Computed values

Crystal	Case	Functional	Remark	Vertical level above valence band of orthorhombic Hf0.5Zr0.5O2 (charge -1 to 0) [eV]	Energy gained by relaxing the defect in charge state 0 from the geometry of charge state -1 [eV]	Offset ΔQ of the potential energy minima in the configuration coordinate diagram, 0/-1 [amu^½ Å]
hydrogen interstitial near the interface between orthorhombic Hf$_{0.5}$Zr$_{0.5}$O$_{2}$(100) and amorphous SiO$_{2}$	2.7 Å inside a-SiO$_{2}$ from interface 2, coordinated by 1 O (q = +1) or by 1 Si and 1 Zr (q = -1)	HSE06	one site in one model; a metastable level; its depth differs with its charge; this method missed its lab check; includes rebonding	0.08	2.26	4.9